Simulation summary

DFT-HSE06 gives Ga4Al3SbAs6 in R3m (+1.5% shear strain between [11-20] and [0001]) a mean nearest-neighbour distance of 2.469 Å, a minimum distance from As to its nearest neighbors of 2.454 Å and a longest As–neighbour distance in the first coordination sphere of 2.485 Å. DFT-PBEsol gives scheelite-type KO4Tc (under biaxial strain of +1.6% in the (001) plane, other dimensions fixed) a mean nearest-neighbour distance of 1.895 Å, a minimum distance from O to its nearest neighbors of 1.714 Å and a longest O–neighbour distance in the first coordination sphere of 1.714 Å. DFT-r2SCAN predicts that barium uranium zinc oxide (Ba2UZnO6) in Fm-3m (under biaxial strain of +4.5% in the (001) plane, other dimensions fixed) has a mean nearest-neighbour distance of 2.269 Å, a minimum distance from Zn to its nearest neighbors of 2.060 Å and a longest Zn–neighbour distance in the first coordination sphere of 2.301 Å. DFT-r2SCAN predicts that calcium iridium oxide (Ca2IrO4) in I4/mmm (keeping the Sr2IrO4 lattice) has a mean nearest-neighbour distance of 2.117 Å and a mean distance between the calcium site and the 9 closest atoms of 2.708 Å. DFT-r2SCAN gives La2Ni3Pd4 intermetallic in Fmmm (keeping the La2Pt3Pd4 lattice) a mean nearest-neighbour distance of 2.739 Å and a mean distance between the nickel site and the 8 closest atoms of 2.674 Å. DFT-r2SCAN predicts that Nb5Cd2 intermetallic in I4/mmm (keeping the Nb5Au2 lattice) has a mean nearest-neighbour distance of 2.799 Å and a mean distance between the cadmium site and the 14 closest atoms of 3.084 Å. DFT-r2SCAN predicts that MgLa2NiIn in P4/mmm (+4.5% shear strain between [110] and [001]) has a mean nearest-neighbour distance of 2.777 Å, a minimum distance from La to its nearest neighbors of 2.650 Å and a longest La–neighbour distance in the first coordination sphere of 2.650 Å. DFT-r2SCAN gives NbIrCo2 in Amm2 (+2% uniaxial strain along [010], other dimensions held) a mean nearest-neighbour distance of 2.567 Å, a minimum distance from Co to its nearest neighbors of 2.541 Å and a longest Co–neighbour distance in the first coordination sphere of 2.911 Å. DFT-HSE06 gives cubic Hf3N4 in I-43d (ε = +2.4% along [111], all other strain components zero) a mean nearest-neighbour distance of 2.190 Å, a minimum distance from Hf to its nearest neighbors of 2.189 Å and a longest Hf–neighbour distance in the first coordination sphere of 2.540 Å. DFT-r2SCAN gives TaIr2 in Cmmm (-4.5% uniaxial strain along [100], other dimensions held) a mean nearest-neighbour distance of 2.684 Å, a minimum distance from Ir to its nearest neighbors of 2.670 Å and a longest Ir–neighbour distance in the first coordination sphere of 2.885 Å. DFT-r2SCAN gives ordered Sn0.75Ge0.25Se in R3m (ε = +1% along [0001], all other strain components zero) a mean nearest-neighbour distance of 2.726 Å, a minimum distance from Ge to its nearest neighbors of 2.614 Å and a longest Ge–neighbour distance in the first coordination sphere of 2.614 Å. DFT-r2SCAN gives chromium vanadium oxide (CrVO4) in C2/m (keeping the NiVO4 lattice) a mean nearest-neighbour distance of 1.771 Å and a mean distance between the chromium site and the 6 closest atoms of 1.923 Å. DFT-PBEsol predicts that AgCNO in R3m (keeping the NaNCO lattice) has a mean nearest-neighbour distance of 1.484 Å and a mean distance between the silver site and the 6 closest atoms of 2.473 Å. DFT-r2SCAN predicts that Y3Mg4Al2 intermetallic in C2/m (keeping the Y3In4Al2 lattice) has a mean nearest-neighbour distance of 2.885 Å and a mean distance between the magnesium site and the 3 closest atoms of 2.776 Å. DFT-HSE06 predicts that a 2D slab of Bi2Ge2Te5 has a mean nearest-neighbour distance of 3.007 Å, a geometric thickness (center to center of the outermost atoms) of 14.41 Å, a unit-cell edge length a of 4.299 Å and an average first-shell bond length around the Te site of 3.070 Å. HSE06+D3 gives C8H8O2Te2 in P-1 (+1% biaxial strain in the (001) plane, other dimensions held) a mean nearest-neighbour distance of 1.240 Å, a minimum distance from Te to its nearest neighbors of 2.066 Å and a longest Te–neighbour distance in the first coordination sphere of 2.122 Å. DFT-r2SCAN predicts that zirconium titanium tin sulfide (ZrTi2SnS8) in C2/m (shear strain of +3% between the [010] and [001] directions) has a mean nearest-neighbour distance of 2.464 Å, a minimum distance from S to its nearest neighbors of 2.440 Å and a longest S–neighbour distance in the first coordination sphere of 2.584 Å. DFT-r2SCAN gives orthorhombic inverse perovskite OSiSr3 (shear strain of +1.5% between the [100] and [010] directions) a mean nearest-neighbour distance of 2.684 Å, a minimum distance from Si to its nearest neighbors of 3.185 Å and a longest Si–neighbour distance in the first coordination sphere of 3.573 Å. DFT-r2SCAN gives Cu7Ag intermetallic in Fm-3m (keeping the Pd7Ag lattice) a mean nearest-neighbour distance of 2.780 Å and a mean distance between the copper site and the 12 closest atoms of 2.780 Å. DFT-HSE06 predicts that yttrium scandium oxide (Y3ScO6) in R3 (ε = +1.6% along [0001], all other strain components zero) has a mean nearest-neighbour distance of 2.174 Å, a minimum distance from Sc to its nearest neighbors of 2.108 Å and a longest Sc–neighbour distance in the first coordination sphere of 2.206 Å. DFT-r2SCAN gives Mg3RuPd2Pb3 intermetallic in P-62m (keeping the Mg3RuPd2Sn3 lattice) a mean nearest-neighbour distance of 2.782 Å and a mean distance between the lead site and the 4 closest atoms of 2.728 Å. DFT-HSE06 gives a 2D slab of ordered Hf0.75Ti0.25S2 (isotropic in-plane strain of +1.5%) a mean nearest-neighbour distance of 2.505 Å, a geometric thickness (center to center of the outermost atoms) of 2.885 Å, a minimum distance from S to its nearest neighbors of 2.435 Å and a longest S–neighbour distance in the first coordination sphere of 2.572 Å. DFT-r2SCAN gives NbAu intermetallic in P4/mmm (under biaxial strain of +2% in the (001) plane, other dimensions fixed) a mean nearest-neighbour distance of 2.938 Å, a minimum distance from Nb to its nearest neighbors of 2.938 Å and a longest Nb–neighbour distance in the first coordination sphere of 2.951 Å. DFT-r2SCAN gives Ta2Nb2VC5 in R3m (+1.5% biaxial strain in the (0001) plane, other dimensions held) a mean nearest-neighbour distance of 2.213 Å, a minimum distance from Nb to its nearest neighbors of 2.219 Å and a longest Nb–neighbour distance in the first coordination sphere of 2.284 Å.